Calculated properties

Sc-terminated ScSi(010) with one Sc atom in the surface plane replaced by Mg, b > a > c by r²SCAN+rVV10 on rescaled rev-vdW-DF2 geometries (remark: the same calculation in rev-vdW-DF2 missed its lab check on pure metals) → Mg_Sc defect formation energy with chemical potentials from solid Mg and solid Sc 1.26 eV
Ga in place of one Ni atom 0.1 Å below the Ni/Si-terminated NiSi(010) surface, axes b < a < c, Ga relaxes off the site by rev-vdW-DF2 (remark: this method missed its lab check on pure metals) → formation energy of substitutional Ga on the Ni site relative to GaH3(g) − 3/2 H2(g) and ferromagnetic Ni(s) -1.15 eV, segregation energy relative to the equivalent site 5.0 Å below the surface (negative if this site is favored) -2.10 eV
substitutional As at a top-layer Si site of Co/Si-terminated CoSi2(110) by r²SCAN+rVV10 on rescaled rev-vdW-DF2 geometries (remark: the same calculation in rev-vdW-DF2 missed its lab check on pure metals) → ΔE_sub (As from AsH3(g) − 3/2 H2(g), Si to Si(s)) -1.04 eV, segregation energy relative to the equivalent site 3.8 Å below the surface (negative if this site is favored) -1.19 eV
Mo in place of one Si atom 4.5 Å below the Mo/Si-terminated tetragonal MoSi2(110) surface by BEEF-vdW on rescaled rev-vdW-DF2 geometries (remark: the same calculation in rev-vdW-DF2 missed its lab check on pure metals) → Mo_Si defect formation energy with chemical potentials from solid Mo and solid Si 3.07 eV
Sb-for-Ru substitution in amorphous Ru50Ti50, averaged over sites by r²SCAN (remark: not checked against measurements; a learned potential made the glass) → energy of substitution with Sb and Ru chemical potentials taken from the bulk elements 0.13 eV
Sn-for-Ru substitution in amorphous Ru46W28N26, averaged over sites by RPBE on r²SCAN geometries (remark: not checked against measurements; a learned potential made the glass; only 2 sites gave a value) → energy of substitution with Sn and Ru chemical potentials taken from the bulk elements 0.15 eV
Ru substituting for one Si atom at a depth of 0.7 Å in Si/Ti-terminated TiSi(210), lattice parameters b < c < a by r²SCAN+rVV10 on rescaled rev-vdW-DF2 geometries (remark: the same calculation in rev-vdW-DF2 missed its lab check on pure metals) → Ru_Si defect formation energy with chemical potentials from solid Ru and solid Si 1.43 eV, segregation energy relative to the equivalent site 5.0 Å below the surface (negative if this site is favored) -0.15 eV
Ru substituting for one Si atom at a depth of 2.6 Å in Si/Ti-terminated Ti5Si3(0001) by BEEF-vdW on rescaled rev-vdW-DF2 geometries (remark: the same calculation in rev-vdW-DF2 missed its lab check on pure metals; run without spin, though it may be magnetic) → Ru_Si defect formation energy with chemical potentials from solid Ru and solid Si 1.32 eV
Nb substituting for one Co atom at a depth of 3.0 Å in Co/Si-terminated CoSi(100) by rev-vdW-DF2 (remark: this method missed its lab check on pure metals; the clean slab may be magnetic) → formation energy of substitutional Nb on the Co site, referenced to solid Nb and ferromagnetic solid Co 1.93 eV
Pd in place of one Si atom 5.4 Å below the Si-terminated C49-TiSi2(021) surface, axes a < c < b by rev-vdW-DF2 (remark: this method missed its lab check on pure metals; the real surface would probably be partly covered by its own adatoms) → Pd_Si defect formation energy with chemical potentials from solid Pd and solid Si 0.59 eV
In substituting for one Ru atom in the first layer of the Ru(10-11) surface by BEEF-vdW on rescaled rev-vdW-DF2 geometries (remark: the same calculation in rev-vdW-DF2 missed its lab check on pure metals) → ΔE_sub (In from InH3(g) − 3/2 H2(g), Ru to Ru(s)) -3.37 eV, segregation energy relative to the equivalent site 4.4 Å below the surface (negative if this site is favored) -2.39 eV
Rh_Zr in ZrSi2(021) (Si-terminated, site depth 4.6 Å), b > a > c by RPBE on rescaled rev-vdW-DF2 geometries (remark: the same calculation in rev-vdW-DF2 missed its lab check on pure metals) → Rh_Zr defect formation energy with chemical potentials from solid Rh and solid Zr 2.26 eV
one Hf dopant atom occupying a lattice site in the surface plane of FM Ni(100) by rev-vdW-DF2 (remark: this method missed its lab check on pure metals) → formation energy of substitutional Hf on the Ni site, referenced to solid Hf and ferromagnetic solid Ni -1.88 eV, segregation energy relative to the equivalent site 5.2 Å below the surface (negative if this site is favored) -0.60 eV
Na-for-Ru substitution in amorphous Ru80P20, averaged over sites by RPBE on r²SCAN geometries (remark: not checked against measurements; a learned potential made the glass) → energy of substitution with Na and Ru chemical potentials taken from the bulk elements 1.70 eV
Pd substituting for one Mo atom 4.0 Å beneath the stepped Mo(321) surface by BEEF-vdW on rescaled rev-vdW-DF2 geometries (remark: the same calculation in rev-vdW-DF2 missed its lab check on pure metals) → Pd_Mo defect formation energy with chemical potentials from solid Pd and solid Mo 0.89 eV
K-for-W substitution in amorphous Ru46W28N26, averaged over sites by r²SCAN (remark: not checked against measurements; a learned potential made the glass; only 2 sites gave a value) → energy of substitution with K and W chemical potentials taken from the bulk elements 3.34 eV
Nb in place of one Ni atom 2.1 Å below the Al/Ni-terminated NiAl(110) surface by BEEF-vdW on rescaled rev-vdW-DF2 geometries (remark: the same calculation in rev-vdW-DF2 missed its lab check on pure metals) → formation energy of substitutional Nb on the Ni site, referenced to solid Nb and ferromagnetic solid Ni 2.19 eV, segregation energy relative to the equivalent site 4.2 Å below the surface (negative if this site is favored) 0.00 eV
Rh-substituted RuAl(100) (Al-terminated, one Al → Rh, site depth 2.8 Å) by RPBE on rescaled rev-vdW-DF2 geometries (remark: the same calculation in rev-vdW-DF2 missed its lab check on pure metals) → Rh_Al defect formation energy with chemical potentials from solid Rh and solid Al 1.95 eV, segregation energy relative to the equivalent site 5.8 Å below the surface (negative if this site is favored) -0.19 eV
S in place of one N atom 0.8 Å below the N-terminated ε-TaN(10-11) surface, S relaxes off the site by RPBE on rescaled rev-vdW-DF2 geometries (remark: the same calculation in rev-vdW-DF2 missed its lab check on pure metals) → substitution energy (S taken from gaseous H2S minus H2, N returned to gaseous NH3 minus 3/2 H2) -0.70 eV, segregation energy relative to the equivalent site 4.8 Å below the surface (negative if this site is favored) -3.40 eV
La-for-Ru substitution in amorphous Ru50Ti50, averaged over sites by PBEsol on r²SCAN geometries (remark: not checked against measurements; a learned potential made the glass) → energy of substitution with La and Ru chemical potentials taken from the bulk elements 2.06 eV
H in place of one Si atom 2.7 Å below the Si-terminated IrSi(011) surface, axes b < a < c by r²SCAN+rVV10 on rescaled rev-vdW-DF2 geometries (remark: the same calculation in rev-vdW-DF2 missed its lab check on pure metals) → substitution energy E_sub, H on Si site, μ_H = ½ μ(H2, gas), μ_Si = μ(bulk Si) 2.96 eV
Re-for-Ru substitution in amorphous Ru37Ta37N26, averaged over sites by PBEsol on r²SCAN geometries (remark: not checked against measurements; a learned potential made the glass; only 2 sites gave a value) → energy of substitution with Re and Ru chemical potentials taken from the bulk elements 0.34 eV
In-for-W substitution in amorphous W64B20N16, averaged over sites by PBEsol on r²SCAN geometries (remark: not checked against measurements; a learned potential made the glass) → energy of substitution with In and W chemical potentials taken from the bulk elements 2.37 eV
Ir substituting for one Ti atom in the first layer of the Ti(0001) surface by r²SCAN+rVV10 on rescaled rev-vdW-DF2 geometries (remark: the same calculation in rev-vdW-DF2 missed its lab check on pure metals; magnetic, but relaxed without spin) → Ir_Ti defect formation energy with chemical potentials from solid Ir and solid Ti -1.94 eV, segregation energy relative to the equivalent site 4.5 Å below the surface (negative if this site is favored) -0.39 eV